Compound & Space group & Case & Method & Remark & Surface energy [J/m2] \\
\hline
ordered PbS0.5Te0.5 (11-20) & #160 & 12.8 Å film & DFT-HSE06 & - & 0.22 \\
MgRuRhSi (110) & #216 & 12.6 Å film & AM05 & doubtful: it includes the strain energy of another functional's geometry & 2.10 \\
CsAlTe2 & C2/c & (001) surface, 11.9 Å film & DFT-r2SCAN & - & 0.32 \\
Rb2NbCl6 (111) & #225 & 11.5 Å film & PET-OMAD-S (machine-learned potential) & - & 0.06 \\